{"formula": "ZnCuAgGeTe₄", "sg": "#82", "case": "elements: metals", "xc": "r2SCAN+rVV10", "energy of the cheapest swap of two unlike atoms [eV]": 0.13}
{"formula": "Cu2ZnSiS4", "sg": "Pmn21", "xc": "HSE06 hybrid DFT", "energy of the cheapest swap of two unlike atoms [eV]": 0.24}
{"formula": "Cd₃Er", "sg": "#63", "xc": "r2SCAN meta-GGA", "energy of the cheapest swap of two unlike atoms [eV]": 1.65}
{"formula": "Hf₄CaN₅", "sg": "#87", "xc": "r2SCAN meta-GGA", "energy of the cheapest swap of two unlike atoms [eV]": -0.19}